DFT results

HSE06 run on CuZn₃ [Pmmm] (remark: doubtful: it relaxed to a cell whose proportions differ from the given one's by over 8%) finished: theoretical energy band gap = 0.00 eV
HISS run on Sc4HfCd [P4/mmm] finished: theoretical energy band gap = 0.00 eV